Simulation summary

## Nb2 O5 (space group Pmmn), -1.2% biaxial strain in the (001) plane
PBE results
remark: doubtful
E_strained − E_unstrained: 5.345 meV atom⁻¹

## C2 Cd2 Co3 Ni3 (space group P4mm), +1.5% biaxial strain in the (110) plane, other dimensions held
LDA results
remark: doubtful
E_strained − E_unstrained: 8.062 meV atom⁻¹
mean in-plane stress (negative in compression): 7.690 GPa

## rocksalt ZrN, +0.75% uniaxial strain along [001]
MACE-MPA-0 (machine-learned potential) results
E_strained − E_unstrained: 0.882 meV atom⁻¹
σ_uniaxial (tensile > 0): 3.023 GPa

## Nb1 O5 Ta1 (space group P2_1/m), -3% biaxial strain in the (001) plane
PET-MAD-S 1.6 (machine-learned potential) results
E_strained − E_unstrained: 23.79 meV atom⁻¹
mean in-plane stress (negative in compression): -10.54 GPa

## In2Ga3As5 (space group Imm2), -2.4% biaxial strain in the (001) plane
r2SCAN results
E_strained − E_unstrained: 9.717 meV atom⁻¹
mean in-plane stress (negative in compression): -2.670 GPa

## O2 Si1 (space group I4/mmm), -3% uniaxial strain along [100], other dimensions held
PET-OMAD-S (machine-learned potential) results
E_strained − E_unstrained: 2.857 meV atom⁻¹
σ_uniaxial (tensile > 0): -1.226 GPa

## Mo1 Re1 S4, nanosheet, -3% biaxial strain in its plane
MACE-MPA-0 (machine-learned potential) results
E_strained − E_unstrained: 35.51 meV atom⁻¹
average in-plane stress (tensile positive): -6.515 N/m

## Co1 Ti1 (space group Pm-3m), -0.75% biaxial strain in the (001) plane
MEAM (force field) results
E_strained − E_unstrained: 1.411 meV atom⁻¹
mean in-plane stress (negative in compression): -2.399 GPa

## Hf1 Pt1 S4 (space group P2/m), +2% biaxial strain in the (100) plane
PBE+D3(BJ) results
E_strained − E_unstrained: 6.730 meV atom⁻¹
mean in-plane stress (negative in compression): 2.787 GPa

## Cu5 Ni1 (space group C2/m), +2% biaxial strain in the (001) plane
EAM (force field) results
E_strained − E_unstrained: 7.777 meV atom⁻¹
mean in-plane stress (negative in compression): 5.160 GPa

## tetragonal BaO2, +1.6% biaxial strain in the (100) plane
PBE results
E_strained − E_unstrained: 3.348 meV atom⁻¹
mean in-plane stress (negative in compression): 1.859 GPa

## Mo3 Ta3 W1 (space group R3m), -1.5% biaxial strain in the (0001) plane
PBEsol results
E_strained − E_unstrained: 8.632 meV atom⁻¹
mean in-plane stress (negative in compression): -5.332 GPa

## N1 Na1 O3 (space group R32), +2.25% shear strain between [1-100] and [0001]
PET-MAD-S 1.6 (machine-learned potential) results
E_strained − E_unstrained: 0.072 meV atom⁻¹
shearing stress (τ): 0.119 GPa

## Co6 Fe5 Ni1 Pt2 (space group P4mm), +3% uniaxial strain along [110]
EAM (force field) results
E_strained − E_unstrained: 6.577 meV atom⁻¹
σ_uniaxial (tensile > 0): 6.126 GPa

## Co1 Ge1 Ni1 Si1 (space group P2_1), -1.2% uniaxial strain along [100]
PET-OMat-S (machine-learned potential) results
E_strained − E_unstrained: 0.918 meV atom⁻¹
σ_uniaxial (tensile > 0): -2.084 GPa

## Ga2 In1 N3 (space group P3m1), +2.4% uniaxial strain along [1-100], other dimensions held
GFN1-xTB (tight binding) results
E_strained − E_unstrained: 3.825 meV atom⁻¹
σ_uniaxial (tensile > 0): 3.475 GPa